Simulation summary

* tetragonal Sc4Pd3Zn (P4/mmm), neutral V_Pd center (next to 5 Pd, 8 Sc and 1 Zn), 32-atom cell, chemical potentials of the pure elements: PET-OMAD-S (machine-learned potential) formation enthalpy 2.38 eV
* Zr3InC (Pm-3m), neutral In vacancy, 40-atom cell, from the pure elements: DFT (PBEsol) formation enthalpy 4.07 eV
* hexagonal PtPd (P-6m2), neutral Pd_Pt center, 36-site supercell, μ_Pt at the Pt-rich limit: rev-vdW-DF2 (remark: doubtful: it includes the strain energy of another functional's geometry) formation enthalpy 0.01 eV
* monoclinic TaNb2MoS8 (Cm), neutral Ta_Nb center (site 1 of 2), 24-atom cell, chemical potentials of the pure elements: vdW-DF2 (remark: doubtful: it includes the strain energy of another functional's geometry) formation enthalpy 0.05 eV
* K2PbHfSe4 (P2/m), neutral K-on-Pb antisite, 32-atom cell, from the pure elements: DFT (r2SCAN) formation enthalpy -0.32 eV
* monoclinic ZrNbTi6Si8 (P2/m), neutral V_Ti center (site 3 of 4), 32-atom cell, chemical potentials of the pure elements: hybrid DFT (HSE06) (remark: doubtful: it includes the strain energy of another functional's geometry) formation enthalpy 1.94 eV
* orthorhombic CaGa2Al (Pnma), neutral Ga_i center, 32-atom cell, chemical potentials of the pure elements: PET-OMAD-S (machine-learned potential) formation enthalpy 0.54 eV
* tetragonal BaNi4Au8 (I4/mmm), neutral Ni_Au center (10-fold site), 26-atom cell, chemical potentials of the pure elements: hybrid DFT (HSE06) (remark: doubtful: it includes the strain energy of another functional's geometry) formation enthalpy 0.83 eV
* trigonal RbPbSbCl6 (P312), neutral Pb_Cl center, 27-atom cell, chemical potentials of the pure elements: PBEsol+D3(BJ) (remark: doubtful: it includes the strain energy of another functional's geometry) formation enthalpy 2.94 eV
* Y8Si5As (I-4), neutral Y vacancy (site 2 of 2), 28-atom cell, from the pure elements: r2SCAN+SOC (remark: doubtful: it includes the strain energy of another functional's geometry) formation enthalpy 2.88 eV
* tetragonal HfTi5C3N3 (P4mm), neutral C_N center (site 3 of 3), 48-atom cell, chemical potentials of the pure elements: DFT (PBEsol) formation enthalpy 1.80 eV
* Cd3SeTe2 (P2), neutral Te vacancy (site 3 of 3), 24-atom cell, from the pure elements: DFT (PBEsol) (remark: doubtful: it relaxed to a cell whose proportions differ from the given one's by over 8%) formation enthalpy 2.38 eV
* cubic TiCr2Mn (F-43m), neutral V_Ti center, 32-atom cell, chemical potentials of the pure elements: MACE-MPA-0 (machine-learned potential) formation enthalpy 2.82 eV
* rhombohedral Cr3GaHfSe8 (R3m), neutral V_Se center (next to 3 Cr), 26-atom cell, chemical potentials of the pure elements: DFT (PBEsol) formation enthalpy 2.37 eV
* Al3B3P4As2 (P3m1), neutral As vacancy (4-fold site), 48-atom cell, from the pure elements: r2SCAN+D3(BJ) formation enthalpy 1.82 eV
* tetragonal KAgSe (P4/nmm), neutral V_K center, 24-atom cell, chemical potentials of the pure elements: DFT (LDA) formation enthalpy 2.28 eV